RPBE//r2SCAN+rVV10 gives the etch step (*Ge)2(*GeCl)SiCl + Cl(g) → (*Ge)(*GeCl)SiCl2 + *Ge• (Cl• breaking the Si-Ge back bond, from the Si side) on Si0.5Ge0.5(100)-(2×1), with one Cl on each dimer atom (at a site where one Si atom starts bonded to Cl at 2.04, Ge at 2.38, Ge at 2.39, Ge at 2.46 Å, 1.22 nm² cell) (remark: r2SCAN+rVV10 missed its lab check on barriers; one random arrangement of the alloy; semilocal DFT tends to lower or remove radicals' barriers; the saddle may be that of another motion) an activation barrier relative to the adsorbed state of -0.01 eV.

rev-vdW-DF2 predicts that MoOF4* → MoF4* + O* on Mo(110) already carrying 14.3 × 10¹⁴ Al adatoms/cm² (supercell area of 1.12 nm²) (remark: this method missed its lab check on clean surfaces' barriers; an adsorbed state may be short-lived; it may split as it lands; the barrier may be far too high, as the path may not begin at the reactant's lowest pose; the barrier may be far too high, as the top wasn't joined to the reactant; no saddle, as the path falls straight to the products) has a peak energy of the proposed reaction pathway with respect to the adsorbed reactant of 0.38 eV.